How well do first-principles methods describe V3In (Pm-3n)?

### Band gap
| source | value | notes |
|---|---|---|
| AM05 | 0.00 eV | calculated |
| MS-PBEl | 0.00 eV | calculated |
| PBEsol+DMFT | 0.00 eV | calculated |
| vdW-DF3-opt1 | 0.00 eV | calculated |
| BEEF-vdW | 0.00 eV | calculated |
| HSE12s | 0.00 eV | calculated |
| r²SCAN | 0.00 eV | calculated |
| GGA-PBEsol | 0.00 eV | calculated |
| optB88-vdW | 0.00 eV | calculated |
| WC | 0.00 eV | calculated |
| vdW-DF-C09 | 0.00 eV | calculated |
| PBEsol+SOC | 0.00 eV | calculated |
| HSE06 | 0.00 eV | calculated |
| LDA | 0.00 eV | calculated |
| measured | 0 eV | A15, a metal, no gap |